Formula & Symmetry & Case & Functional & Remark & Result \\
\hline
orthorhombic Ti₂MnIn & No. 65 & - & BEEF-vdW & - & average volume per atom 16 Å3/atom \\
cubic CdLa₃O & No. 221 & - & DFT (PBEsol) & - & formation energy from the elements -1.4 eV per atom \\
hexagonal ZrRhPt & No. 194 & - & hybrid DFT (HSE06) & - & bulk modulus K 213 GPa \\
Be4SO3 & P-43m & - & r²SCAN+D4 & - & highest zone-center phonon frequency of the computed cell 973.0 1/cm \\
Y2AlN3 & Immm & +1.6% biaxial strain in the (010) plane & HISS & - & calculated energy band gap 2.2 eV \\
trigonal GaAl₅NAs₅ & No. 156 & - & DFT (r2SCAN) & - & calculated energy band gap 0.3 eV \\
monoclinic Si₆GeCSn₄ & No. 5 & - & DFT (LDA) & - & DOS near EF (about ±0.4 eV) 0.148 states/eV per atom \\
monoclinic MgCdZnTeSe₂ & No. 6 & - & DFT (PBEsol) & - & average volume per atom 27 Å3/atom \\
Y6Al2C & Fm-3m & - & DFT (PBEsol) & - & bulk modulus K 63 GPa \\
trigonal ordered Ga₀.₅Al₀.₅N & No. 156 & under 12 GPa & DFT (PBEsol) & - & harmonic mean of the directional hole effective masses 0.718 m_0 \\
Sr2Al3 & Fdd2 & - & DFT (PBEsol) & without LO-TO splitting & highest phonon wavenumber at q = 0 (without LO–TO splitting) 324 1/cm \\
rhombohedral NaBiTe₂ & No. 160 & - & hybrid DFT (HSE06) & - & calculated energy band gap 1.3 eV \\
cubic CTe₂ & No. 205 & under 1.5 GPa & rVV10 & without LO-TO splitting & highest phonon wavenumber at q = 0 (without LO–TO splitting) 1048 1/cm \\
rhombohedral KN₃ & No. 166 & - & DD-PBE0 & - & calculated energy band gap 7.8 eV \\
rhombohedral SrClBr & No. 166 & (112̄0) biaxial strain, ε∥ = +1%, ε⊥ = 0 & r²SCAN+D3(BJ)-ATM & - & average high-frequency dielectric constant 2.901; long-wavelength refractive index n∞ averaged over polarisation directions 1.703 \\
NbSe2 & C2/m & - & r²SCAN+rVV10 & - & DOS near EF (about ±0.4 eV) 0.532 states/eV per atom \\